Calculated properties

amorphous SiO₂ surface with 4.1 F atoms per nm², RuO4 adsorbed, 1.45 nm² surface unit cell | HSE06-D3(BJ)//r2SCAN+rVV10 (remark: not checked against measurements; one patch of a glass that a learned potential made; the slab has a lower form) | molecular adsorption energy (negative if bound) -0.61 eV